First-principles data

Within EAM (force field), TaMoWAl (I4/mmm) (remark: doubtful: it relaxed to a cell whose proportions differ from the given one's by over 8%) is found to have a shear modulus (Hill average) of 73.34 GPa, a Young's modulus (Hill average) of 193.4 GPa, a highest zone-centre vibration of the computed cell of 266.3 cm⁻¹, a Poisson's ratio (Hill average) of 0.319, a longitudinal speed of sound in a polycrystal of 4.768 km/s and a transverse speed of sound in a polycrystal of 2.461 km/s.

Within PET-OMAD-S (machine-learned potential), Be8HfZr3 (Fmmm) is found to have a shear modulus (Hill average) of 74.03 GPa, a Young's modulus (Hill average) of 179.7 GPa, a highest zone-centre vibration of the computed cell of 583.2 cm⁻¹, an energy of mixing from Be2Hf and Be2Zr in the P6/mmm structure of 0.744 meV/atom, a Poisson's ratio (Hill average) of 0.214 and a longitudinal speed of sound in a polycrystal of 6.087 km/s.

Within r²SCAN, BrClP2Sr4 (P2/m) is found to have a shear modulus (Hill average) of 21.10 GPa, a Young's modulus (Hill average) of 52.27 GPa, a Poisson's ratio (Hill average) of 0.239, a longitudinal speed of sound in a polycrystal of 4.177 km/s, a transverse speed of sound in a polycrystal of 2.446 km/s and an elastic Debye temperature of 256.9 K.

Within MACE-MPA-0 (machine-learned potential), O9Sr3Ta2Ti (P-3m1) is found to have a shear modulus (Hill average) of 82.29 GPa, a Young's modulus (Hill average) of 212.9 GPa, an elastic constant C11 of 275.1 GPa, an elastic constant C12 of 111.6 GPa, an elastic constant C13 of 128.3 GPa and an elastic constant C33 of 262.0 GPa.

AgF6FrSn (P312) was studied in r²SCAN, where its shear modulus (Hill average) equals 4.68 GPa, its Young's modulus (Hill average) equals 13.10 GPa, its elastic constant C11 equals 35.41 GPa, its elastic constant C12 equals 29.71 GPa, its elastic constant C13 equals 15.20 GPa and its elastic constant C33 equals 22.13 GPa.

Ag3Cu4 (R-3m) was studied in MACE-MPA-0 (machine-learned potential), where its shear modulus (Hill average) equals 33.21 GPa, its Young's modulus (Hill average) equals 90.16 GPa, its elastic constant C11 equals 168.1 GPa, its elastic constant C12 equals 86.34 GPa, its elastic constant C13 equals 68.49 GPa and its elastic constant C33 equals 166.8 GPa.

Within SevenNet-l3i5+D3(BJ) (machine-learned potential), Au3Bi2Na2Rb (R-3m) is found to have a shear modulus (Hill average) of 11.82 GPa, a Young's modulus (Hill average) of 31.39 GPa, an elastic constant C11 of 55.30 GPa, an elastic constant C12 of 37.12 GPa, an elastic constant C13 of 21.80 GPa and an elastic constant C33 of 28.85 GPa.

Within GGA-PBEsol, Ga6InP7 (R3) is found to have a shear modulus (Hill average) of 49.18 GPa, a Young's modulus (Hill average) of 122.9 GPa, an elastic constant C11 of 155.8 GPa, an elastic constant C12 of 49.34 GPa, an elastic constant C13 of 40.04 GPa and an elastic constant C33 of 166.1 GPa.

BiIr4O12Y (C2/m) was studied in GGA-PBEsol (remark: doubtful), where its shear modulus (Hill average) equals 53.57 GPa, its Young's modulus (Hill average) equals 143.1 GPa, its highest zone-centre vibration of the computed cell equals 646.9 cm⁻¹, its energy of mixing from Ir2BiO6 and Ir2YO6 in the P-31m structure equals -2.846 meV/atom, its Poisson's ratio (Hill average) equals 0.336 and its longitudinal speed of sound in a polycrystal equals 4.806 km/s.

F6MgSrZn (P312) was studied in SevenNet-0 (machine-learned potential), where its shear modulus (Hill average) equals 27.03 GPa, its Young's modulus (Hill average) equals 71.64 GPa, its highest zone-centre vibration of the computed cell equals 425.9 cm⁻¹, its energy of mixing from SrZn2F6 and SrMg2F6 in the P-31m structure equals -2.345 meV/atom, its Poisson's ratio (Hill average) equals 0.325 and its longitudinal speed of sound in a polycrystal equals 5.299 km/s.

CSSc4Se2 (Cmmm) was studied in PET-MAD-S 1.6 (machine-learned potential), where its shear modulus (Hill average) equals 62.35 GPa, its Young's modulus (Hill average) equals 153.0 GPa, its highest zone-centre vibration of the computed cell equals 461.7 cm⁻¹, its energy of mixing from Sc4CSe3 and Sc4CS3 in the Cmmm structure equals 54.44 meV/atom, its Poisson's ratio (Hill average) equals 0.227 and its longitudinal speed of sound in a polycrystal equals 6.340 km/s.

Ba2Bi2Sr (P-3m1) was studied in GGA-PBEsol, where its shear modulus (Hill average) equals 11.35 GPa, its Young's modulus (Hill average) equals 29.84 GPa, its elastic constant C11 equals 43.72 GPa, its elastic constant C12 equals 23.97 GPa, its elastic constant C13 equals 16.37 GPa and its elastic constant C33 equals 41.25 GPa.